rVV10 run on monoclinic C10H10I4N2Pt [C2/m] finished: mass density = 3.651 g/cm^3, ⟨d_NN⟩ = 1.396 Å, unit-cell parameter a = 10.59 Å, b = 13.12 Å, cell length c = 7.066 Å, cell angle beta (conventional cell) = 127.1 deg
HSE06 run on orthorhombic ordered Zn0.5Cd0.5H2F4 [F222] finished: m_e* = 0.51 m0
HSE06 run on Ti2W3Ni [C2], at 4 GPa finished: V/N = 15.1 Å3/atom
HSE06 run on monoclinic CuAuK4AsP [Cm], under an applied pressure of 3 GPa finished: m_e* = 0.34 m0
r2SCAN run on Pd8Ni3Pt [P1] finished: DOS near E_F (about ±0.4 eV) = 0.956 states/eV per atom, spin polarization around the Fermi energy = -43.93 %, maximum local spin moment = 1.205 μB
PBEsol run on tetragonal Pt3LaGe [P4mm] finished: lowest optical-branch frequency at the BZ center (negative for an imaginary mode) = 58.86 cm^-1
LDA run on orthorhombic Zn3Hg2MgTe6 [Pmm2] finished: calculated lowest direct bandgap = 0.277 eV
BLYP+D3 run on SrBi2O4 [C2/m], -2% biaxial strain in the (100) plane finished: hole conductivity effective mass (directional harmonic mean) = 1.820 m0